{"compound": "SrAlInGe2O8", "space_group": "P3, #143", "method": "r2SCAN", "remark": "doubtful: the cell and its end members may not have kept one structure", "excess enthalpy over a mechanical mixture of P-3 SrAl2Ge2O8 and P-3 SrIn2Ge2O8 [meV atom⁻¹]": 26.65}